Ce-doped t-HfO2 (P42/nmc, 37.5% Ce on cation sites), stress-free, one quasi-random Hf20Ce12O64 cell by r2SCAN+rVV10 (remark: the tetragonal cell is distorted, and is tetragonal only on average) => average dynamical charge of Ce, Born (transverse) 5.48 e, average dynamical charge of Hf, Born (transverse) 5.41 e, average dynamical charge of O, Born (transverse) -2.72 e
monoclinic HfO2 in P21/c, La on Hf's site next to a vacancy of O, charge +2, spin 1/2, on the O site with 3 Hf at a mean 2.08 Å, about C1 symmetry, nucleus: O with 3 Hf at 2.04 to 2.14 Å, 2.77 Å from the atom with the most spin by HSE06 => ¹⁷O A-tensor eigenvalue of smallest magnitude 0.16 MHz, intermediate-magnitude principal value of the ¹⁷O hyperfine tensor 0.40 MHz, principal component of A(¹⁷O) with the largest absolute value -19.6 MHz, core spin-polarisation contribution to A_iso(¹⁷O) 5.48 MHz
aqueous-phase scission of the Si-C linkage by F⁻ in the SiF3-CH3 cluster representing a low-κ organosilicate dielectric, 2 further explicit waters, etchant at 1 mol/L, an alternative to the lowest path found, associative path by ωB97M-V/SMD//B3LYP-D4 (remark: this method missed its lab check; rough, as a constrained structure stands in for a saddle) => Gibbs energy of activation at 25 °C taken as the largest increase from the reactants or any preceding minimum 130.7 kJ/mol
the gas-phase reaction Al(CH3)3 + cyclo[OSiH2OSiH2] → Al(OSiH2OSiH2CH3)(CH3)2, second reactant: a molecular model of a siloxane ring of two Si; surface modeled: silica by transition-state theory with Eckart tunneling on ωB97M-V//ωB97X-D3(BJ) (remark: not checked against measurements; overstated, as the saddle lies below the reactants) => log10 of the per-collision reaction probability at 100 °C in the high-pressure limit 0.0, log10 of the per-collision reaction probability at 200 °C in the high-pressure limit -0.2, log10 of the per-collision reaction probability at 300 °C in the high-pressure limit -0.7, log10 of the per-collision reaction probability at 400 °C in the high-pressure limit -1.3
amorphous InGaZnO4 with 6.9 OH/nm², reaction O-BCl2* + H2O → O-BCl(OH)* + HCl (co-reactant's ligand exchange; following O-H* + BCl3 → O-BCl2* + HCl; the grafted B is bonded to one O and one OH of the surface), 1.16 nm² cell by rev-vdW-DF2//r2SCAN+rVV10 (remark: not checked against measurements; one patch of a glass that a learned potential made) => E_ads before reaction (negative = bound) -0.92 eV, reaction energy with both reactants and products at infinite separation -0.02 eV, energy of the separated products relative to the separated reactants, at the best site found -0.14 eV
a free-standing (110) film of 8 cation layers cut from polar orthorhombic (Pca21) ZrO2, polar axis c, in-plane lattice relaxed, with areas as cut, bare by r2SCAN+rVV10 (remark: not checked against measurements) => distance between cation planes 1 and 2, counting inward from the surface (average of top and bottom faces) 1.312 angstrom, distance between cation planes 2 and 3, counting inward from the surface (average of top and bottom faces) 2.218 angstrom, distance between cation planes 3 and 4, counting inward from the surface (average of top and bottom faces) 1.504 angstrom, distance between cation planes 4 and 5, counting inward from the surface (average of top and bottom faces) 2.122 angstrom
zincblende Ga0.75Sc0.25N with 8.33% Gd cation substitution, stress-free, one quasi-random Ga32Sc12Gd4N48 cell by r2SCAN+rVV10 => Bader charge of Ga (average) 1.61 e, Bader charge of Sc (average) 1.87 e, Bader charge of Gd (average) 1.86 e, Bader charge of N (average) -1.70 e
gas-phase dissociative ionization e⁻ + InMe2(OCH2CF3) → InMe2 + OCH2CF3⁺ (rearranged) + 2 e⁻ by PBE0-D3(BJ)//ωB97X-D3(BJ) (remark: not checked against measurements) => thermochemical threshold at 0 K 11.45 eV
the reaction Al(CH3CH(CH2)CH3)Cl* → Al(CH3CH(CH2)CH3)* + Cl* on Al/Rh-terminated RhAl(110) by optB88-vdW//rev-vdW-DF2 (remark: the same calculation in rev-vdW-DF2 missed its lab check) => energy barrier for the surface reaction from the adsorbed initial state 0.14 eV
gas-phase reaction Zr(NEt2)4 → ZrH(NEt2)3 + EtN=CHMe by PBE0-D3(BJ) (remark: not checked against measurements) => molar enthalpy of reaction, Δ_rH_m, at 298 K 170.3 kJ/mol, reaction entropy at 298 K and 1 bar 192 J/(mol K)
gas-phase dissociative ionization e⁻ + MnCpF → MnCp + F⁺ + 2 e⁻ by PBE0-D3(BJ)//ωB97X-D3(BJ) (remark: not checked against measurements) => thermochemical threshold at 0 K 22.75 eV
interstitial O solute at the [1-10] Σ9 (221) symmetric tilt grain boundary in CsCl-type RuAl, one solute atom per 0.80 nm² by PBEsol (remark: not checked against measurements) => Rice-Wang embrittlement energy per solute atom, signed negative for embrittlers and positive for cohesion enhancers, solute not redistributed after cleavage -0.70 eV
(001)-oriented intermetallic NbAl3 surface in I4/mmm, tetragonal, outer planes as cut: AlNb/Al2/AlNb/Al2 at depths of 0.0/2.2/4.3/6.5 Å, axes: 3.8 × 3.8 × 8.6 Å by rev-vdW-DF2 (remark: not checked against measurements) => electron work function 4.6 eV
OH/Si(111) at 1 ML coverage (one OH atop each surface Si), band of the torsion of OH bonded to Si (mixed with the motion of the slab's own bonds; 6 modes per cell), 1.2 nm² cell by r2SCAN+rVV10 (remark: not checked against measurements; this method's intensities are noisy on Si and Ge, and weak ones by twofold or more; an idealized termination) => IIR per cell (E ⊥ surface) 0.0 km/mol
gas-phase dissociative ionization e⁻ + SiMe3(acac) → SiMe3⁺ + acac + 2 e⁻, acac: acetylacetonato by r2SCAN-D4//ωB97X-D3(BJ) (remark: not checked against measurements) => thermochemical threshold at 0 K 10.25 eV
SiC in P63mc, Ni on Si's site at the Si core of the basal 90° Shockley partial, 4H polytype, Burgers vector 1/3⟨1-100⟩, line along ⟨11-20⟩, glide plane (0001), core structure: glide set, with the double-period reconstruction, one defect per 12.3 Å of line by r2SCAN (remark: not checked against measurements) => core-site defect level (+1/0) above bulk Ev 0.65 eV, core-site defect level (0/-1) above bulk Ev 1.37 eV, charge transition level ε(+1/0) in the bulk, relative to the VBM 0.33 eV, charge transition level ε(0/-1) in the bulk, relative to the VBM 0.77 eV, charge transition level ε(-1/-2) in the bulk, relative to the VBM 2.13 eV